PET-OMat-S (machine-learned potential) predicts that SrNiCuGe (strontium nickel copper germanide) in P6$_3$mc has a G$_H$ of 28.96 GPa, a Hill Young's modulus E$_H$ of 75.03 GPa, a C$_{11}$ of 150.0 GPa, a C$_{12}$ of 63.85 GPa, a C$_{13}$ of 16.00 GPa and a C$_{33}$ of 91.67 GPa.